Computed values

Q: What does SCAN+rVV10 give for CaMg₂S₂Se (Immm)?
A: The cell volume per atom is 20.3 Å³/atom.

Task: estimate the HSEsol result for TiPdAu intermetallic (I4mm) (biaxially strained by -1% in the (110) plane).
Answer: cell volume per atom 15.2 Å³/atom

Task: estimate the PET-OMat-S (machine-learned potential) result for B2AsN (P-4m2) (at 2 GPa).
Answer: cell volume per atom 9.6 Å³/atom

Task: estimate the PBEsol result for Cd₃STe₂ (C2) (remark: doubtful: it relaxed to a cell whose proportions differ from the given one's by over 8%).
Answer: cell volume per atom 27.3 Å³/atom